{"compound": "bare W(110)", "system": "reaction Mo(MeCp)(CO)2(NO) → Mo(MeCp)(CO)(NO)* + CO* (Mo(MeCp)(CO)2(NO) = dicarbonyl(methylcyclopentadienyl)(nitrosyl)molybdenum) at a full inhibitor layer of butanethiol (bound by BuSH → C4H9S* + ½ H2; 6.1 per nm²), 1.48 nm² cell, gas at 10 Pa", "method": "transition-state theory on rev-vdW-DF2//r²SCAN+rVV10", "remark": "not checked against measurements; from a constrained structure, not a true saddle; the inhibitors move aside, over an unknown barrier; the top may be a constrained point on the way into the layer; with estimated vibrations", "common logarithm of the forward reaction rate coefficient (per second, from the adsorbed state) at 250 °C": -43.0}
{"compound": "bare TiN(100) slab", "system": "reaction AlH3(NMe3) → AlH3* + NMe3* (AlH3(NMe3) = trihydrido(trimethylamine)aluminium), surface cell area 1.16 nm², p = 10 Pa", "method": "transition-state theory on r²SCAN+rVV10", "remark": "this method missed its lab check on sticking probabilities; a lower path may exist; its electronic state is in doubt; the product can fall back, so it assumes a further step that takes 1 s; the saddle may be that of another motion", "log10 of the net rate per site in s⁻¹ at 150 °C, ignoring competing reactions": 2.8, "log10 of the net rate per site in s⁻¹ at 250 °C, ignoring competing reactions": 2.2, "log10 of the net rate per site in s⁻¹ at 350 °C, ignoring competing reactions": 1.7, "log10 of the net rate per site in s⁻¹ at 450 °C, ignoring competing reactions": 1.3}
{"compound": "bare amorphous HfO2", "system": "reaction [C6H5N]H* + Hf(NMe2)4 → [C6H5N]Hf(NMe2)3* + HNMe2 (Hf(NMe2)4 = tetrakis(dimethylamido)hafnium) at a full inhibitor layer of aniline (bound by aniline → C6H6N* + H*; 1.7 per nm²), 1.19 nm² cell, gas at 10 Pa", "method": "transition-state theory on optB88-vdW//r²SCAN+rVV10", "remark": "not checked against measurements; one patch of a glass that a learned potential made; with estimated vibrations", "Arrhenius parameter Ea for the rate constant from the adsorbed state at 250 °C [eV]": 2.00, "common logarithm of the forward reaction rate coefficient (per second, from the adsorbed state) at 250 °C": -6.2, "common logarithm of the rate coefficient for the reverse process (per second) at 250 °C": 4.6, "log10 γ (γ = reaction probability per collision) at 250 °C": -12.3}
{"compound": "OH-terminated amorphous SiO2 (4.1 OH nm⁻²)", "system": "reaction AlHMe2 → AlC2H6* + H* (AlHMe2 = hydridodimethylaluminium), cell footprint 1.45 nm²", "method": "r²SCAN+rVV10", "remark": "this method missed its lab check on barriers; one patch of a glass that a learned potential made; the slab has a lower form", "reaction barrier from the adsorbed state [eV]": 1.20, "energy of the transition state with respect to the separated reactants [eV]": -0.18}